DFT results

C<sub>2</sub>H<sub>6</sub>(ads) → C<sub>2</sub>H<sub>5</sub>(ads) + H(ads) on the Mo(110) surface by harmonic transition-state theory on r2SCAN+rVV10//rev-vdW-DF2 (remark: the same calculation in rev-vdW-DF2 missed its lab check on barriers) → log10 of the forward rate constant in s⁻¹ at 200 °C 6.5, log10 of the forward rate constant in s⁻¹ at 300 °C 7.4, log10 of the forward rate constant in s⁻¹ at 400 °C 8.0, base-10 logarithm of the per-site reverse rate constant in s⁻¹ at 300 °C and unit coverages 0.5, reactive sticking coefficient at 300 °C (log10) -4.0
Ru(C<sub>2</sub>H<sub>5</sub>)(ad) + H(ad) → Ru(ad) + C<sub>2</sub>H<sub>6</sub>(ad) on Ru(10-15) by harmonic transition-state theory on r2SCAN+rVV10//rev-vdW-DF2 (remark: the same calculation in rev-vdW-DF2 missed its lab check on barriers) → log10(k<sub>f</sub>/s⁻¹) at 200 °C, per site at unit coverages -1.6, log10(k<sub>f</sub>/s⁻¹) at 300 °C, per site at unit coverages 1.1, log10(k<sub>f</sub>/s⁻¹) at 400 °C, per site at unit coverages 3.0, base-10 logarithm of the per-site reverse rate constant in s⁻¹ at 300 °C and unit coverages 6.6